First-principles data

At the harmonic transition-state theory on rev-vdW-DF2 level, CCC(C)O* → CCCC* + O* on Ru(101̄1) (remark: this method missed its lab check on barriers) shows a log10(k_f/s⁻¹) at 200 °C of -0.4, a log10(k_f/s⁻¹) at 300 °C of 1.8, a log10(k_f/s⁻¹) at 400 °C of 3.3 and a base-10 logarithm of the per-site reverse rate constant in s⁻¹ at 300 °C and unit coverages of -2.4.